First-principles data

formula; symmetry; case; functional; remark; result
Cd5SSe4; R3m; (11-20) surface, film thickness 4.3 Å; PBE; -; electron affinity χ 3.89 eV
Li3Cl2I; I4/mmm; (100) surface, 5.8 Å film; HSE06; doubtful: the cell's symmetry or starting geometry may have kept it from a lower structure; calculated band gap 3.49 eV